We ran PBEsol ΔSCF on r²SCAN+rVV10 geometries on a surface O atom (bonded to H and Si, and to Al of the adsorbate; donating an H bond to O; 0.1 Å below the adsorbate-free surface's top heavy atom) beside intact adsorbed AlMe2Cl on (101) face of alpha-cristobalite SiO2 carrying 4.9 hydroxyls per square nanometre as single silanols (areal coverage of 0.61 per square nanometer) (remark: its lab check passed, but had no case like this) and found that its O 1s core ionization energy (relative to the vacuum level of the surface with no adsorbate, calibrated using one experimental peak) is 539.50 eV and its ΔEB(O 1s) relative to the substrate line is 1.56 eV.

We ran ωB97M-V//ωB97X-D3(BJ) on dissociative electron attachment to gas-phase GeCl2(NH2)2 producing GeCl2(NH2)⁻ and NH2 (remark: not checked against measurements) and found that its minimum energy thermochemically required for the reaction at 0 K is 0.46 eV.

When the reaction GeH3Cl(g) → GeH3* + Cl* (dissociative adsorption; the two halves go to facing atoms of two dimer rows) at whichever two nearby dimer atoms give the lowest path (bare Si and bare Si) on clean Si(001) 2×1 (A = 2.36 nm² per surface cell) is calculated with r²SCAN+rVV10, the ΔE_ZPE of adsorption, prior to reaction is 0.02 eV.

We ran LAK on r²SCAN geometries on an O atom (bonded to 3 Ga; 3.20 Å from the defect) at an O vacancy (charge +2; the missing O was bonded to 1 In, 1 Ga and 1 Zn; nearest metals In at 2.6 Å, Zn at 2.9 Å and Zn at 3.4 Å) in amorphous InGaZnO4 of low density (5.24 g/cm³) (remark: such values missed their lab check; a learned potential made the glass; includes a lasting rearrangement of the glass) and found that its ¹⁷O QCC (C_Q) is 3.80 MHz.

We ran CCSD(T) with measured sublimation enthalpies on the reaction 1/2 [RhCl(CO)2]2(g) + 1/3 NH3(g) → Rh(s) + 2 CO(g) + 1/6 N2(g) + HCl(g) and found that its 298 K reaction enthalpy is 1.03 eV.

When a 6-atom W cluster on bare β-Si3N4(0001) (lowest form found, unreacted with the surface) is calculated with rev-vdW-DF2 (remark: the same calculation in r2SCAN+rVV10 missed its lab check; an atom lies within the surface; rests on an intact structure that is metastable against reacting with the surface; the surface is metastable, as it has a lower form), the adatom detachment energy (one atom, final state an isolated adatom) is -0.27 eV.

When the gas-phase reaction TiF4 + H2S → TiF3(SH) + HF is calculated with ωB97M-V//PBE0-D3(BJ) (remark: not checked against measurements; the saddle lies below the separated products; the barrier from the reactants' complex may be much higher), the single-step enthalpy barrier at 298 K from separated reactants is 84.1 kJ mol⁻¹, the Gibbs free energy of activation at 298 K and 1 bar (one step, relative to separated reactants) is 124 kJ mol⁻¹, the Gibbs free energy of activation at 500 K and 1 bar (one step, relative to separated reactants) is 151 kJ mol⁻¹ and the Gibbs free energy of activation at 700 K and 1 bar (one step, relative to separated reactants) is 178 kJ mol⁻¹.

When an isolated pair of neutral Kr and Os atoms (lowest electronic state found, relative to the separate atoms) is calculated with scalar-relativistic r²SCAN (remark: not checked against measurements), the two-body interaction energy at 0.8 Å separation is 576.7 eV, the two-body interaction energy at 0.9 Å separation is 358.0 eV and the two-body interaction energy at 1 Å separation is 225.6 eV.

We ran r²SCAN+rVV10 on substitutional N on the S site in freestanding 2H-MoS2 monolayer (remark: a lower bound, as the guest's own compounds aren't counted; not checked against measurements) and found that its neutral-state formation energy, Mo-rich, relative to N2 gas for N is 0.50 eV and its neutral-state formation energy, S-rich, relative to N2 gas for N is 1.89 eV.

When an H atom (neighbours Ga at 1.62 Å (which has 3 O), Zn at 1.99 Å (4 O); nearest O at 2.55 and 2.68 Å) at an O vacancy holding one H (charge +1; as H on metal; the missing O was bonded to 2 Ga and 1 Zn; nearest metals Ga at 1.8 Å, Zn at 1.9 Å, Ga at 2.6 Å, Ga at 2.7 Å and Ga at 3.7 Å) in a-In–Ga–Zn–O with cation ratio In:Ga:Zn = 2:1:1 is calculated with r²SCAN (remark: such values missed their lab check, which had only other elements; a learned potential made the glass), the ²H quadrupolar coupling constant (C_Q) is 0.057 MHz and the quadrupolar asymmetry is 0.28.

When Al(CH3)3I* → Al(CH3)3* + I* on Cu(111) is calculated with harmonic transition-state theory on RPBE//rev-vdW-DF2 (remark: an adsorbate has partly split; only an estimate, as no saddle converged), the log10 kf(200 °C) in s⁻¹ is 12.0, the log10 kf(300 °C) in s⁻¹ is 12.1 and the log10 kf(400 °C) in s⁻¹ is 12.2.

We ran PBE0-D3(BJ)//ωB97X-D3(BJ) on the gas-phase dissociative electron attachment e⁻ + InMe2(nPr) → InMe(nPr) + CH3⁻ (remark: not checked against measurements) and found that its minimum energy thermochemically required for the reaction at 0 K is 2.67 eV.